Simulation summary

Calculations on Ta8Nb2C5 [C2/m] (+1.5% uniaxial strain along [100]) with PET-OMat-S (machine-learned potential) yield an average volume per atom of 14.1 Å3/atom. Calculations on Ba3ZrTi2O9 [P4mm] (at 5 GPa) with MACE-MPA-0 (machine-learned potential) yield an average volume per atom of 13.5 Å3/atom.